Simulation summary

bare Co(0001) versus amorphous SiO2 with 4.1 OH per nm², initial uptake of dichlorobis(cyclopentadienyl)hafnium with no inhibitor, precursor at 10 Pa by transition-state theory on optB88-vdW//r2SCAN+rVV10 (no better than guessing on published processes) (remark: r2SCAN+rVV10 missed its lab check on sticking probabilities; first steps on ideal surfaces, not a film's selectivity; one patch of a glass that a learned potential made; the limits are for a further step that takes 1 s or no time; the reference surface relaxed to a lower form; the slab has a lower form; this approach missed its lab check on selectivity; uptake on Co(0001) may be too high; uptake on SiO2 may be too low) -> lower bound on the orders of magnitude by which uptake is faster on Co(0001) than on SiO₂ at 150 °C 0.0, upper limit of log10 of the uptake rate on Co(0001) over that on SiO₂ at 150 °C 1.1